Computed values

Fe7Mn in Cmmm
functional: HSE12s
computed band gap: 0.0 eV

Rh3La in C2/m, Ir(Rh) (site 3 of 3), 1-in-27 replacement
functional: GGA-PBEsol
substitution energy: -0.1 eV

GaZr4N2S in P-6m2
functional: GGA-PBEsol
density of states within about 0.4 eV of the Fermi level: 0.395 states/eV per atom

(11-20)-oriented Rh2SrO6 surface in P-31m, slab thickness = 5.2 Å
functional: GGA-PBEsol
largest spin moment on one atom: 0.000 μB

AlZr2HfN in Cmcm
functional: HISS
computed band gap: 0.0 eV

CaI2 (calcium iodide) in R-3m, Ca(i) (q = 0), 36-atom simulation cell
functional: r2SCAN0
computed widest gap near the Fermi level: 4.548 eV
net spin moment of the cell: 2 μB
largest spin moment on one atom: 0.211 μB
lab value: undoped CaI2 (P-3m1): band gap 6.0 eV

K2TeI4 in I4/mmm
functional: r2SCAN meta-GGA
elastic constant C33: 15.79 GPa
elastic constant C44: 2.85 GPa
Poisson's ratio (Hill average): 0.290
longitudinal speed of sound in a polycrystal: 2.057 km/s
transverse speed of sound in a polycrystal: 1.119 km/s
elastic Debye temperature: 104.4 K

CuAu2Y3Mg3 in P-62m
functional: r2SCAN meta-GGA
lattice constant a: 7.598 Å
lattice constant c: 3.997 Å
density: 6.624 g/cm³
mean distance to the nearest neighbour: 2.871 Å
shortest distance between two atoms: 2.701 Å